First-principles data

HSE06 on r2SCAN geometries gives In_Si at the vacancy-type Frank partial in Si (silicon) [No. 227] (Burgers vector 1/3⟨111⟩, line along ⟨110⟩, fault plane (111), core structure: 5/7 ring, with every atom fourfold, one defect per 15.4 Å of line) (remark: the same calculation in r2SCAN missed its lab check) a binding energy to the dislocation (positive = attractive) at a Fermi level 0.17 eV above the VBM of 1.97 eV and a binding energy to the dislocation (positive = attractive) at a Fermi level 0.92 eV above the VBM of 1.04 eV.
dielectric-dependent r2SCAN hybrid on r2SCAN geometries gives S_P substitutional defect at a 30° Shockley partial with P core in InP (indium phosphide) [No. 216] (Burgers vector 1/6⟨112⟩, line along ⟨110⟩, glide plane (111), core structure: glide set, with its core atoms paired along the line, one defect per 16.7 Å of line) (remark: the same calculation in r2SCAN missed its lab check in Si; includes the potential of a charged line, which depends on the cell) a binding energy to the dislocation in charge state +1 (positive = attractive) of 0.03 eV.
dielectric-dependent r2SCAN hybrid on r2SCAN geometries predicts that O on C's site at the C core of the Frank partial of vacancy type in SiC [P63mc] (4H polytype, Burgers vector 1/4[0001], line along ⟨11-20⟩, fault plane (0001), lowest core structure found, one defect per 12.3 Å of line) (remark: the same calculation in r2SCAN missed its lab check in Si) has a defect–dislocation binding energy at midgap E_F, q = +1 at the core and q = +2 in the bulk, positive for attraction of 2.45 eV.
HSE06 on r2SCAN geometries gives Cu on Ga's site at the Ga core of the perfect 60° dislocation in GaAs [F-43m] (Burgers vector 1/2⟨110⟩, line along ⟨110⟩, glide plane (111), core structure: glide set, with a 5/7 ring and a single period, one defect per 16.0 Å of line) (remark: the same calculation in r2SCAN missed its lab check in Si) a defect–dislocation binding energy at midgap E_F, q = 0 at the core and q = -2 in the bulk, positive for attraction of 0.82 eV, a binding energy to the dislocation in charge state 0 (positive = attractive) of 1.58 eV and a binding energy to the dislocation in charge state -2 (positive = attractive) of 0.75 eV.